Simulation summary

- La<sub>3</sub>Ag<sub>2</sub>Ga<sub>9</sub> intermetallic in Immm, #71: DFT-r2SCAN mean La Bader volume 22.6 Å³, mean Ag Bader volume 21.0 Å³, mean Ga Bader volume 19.8 Å³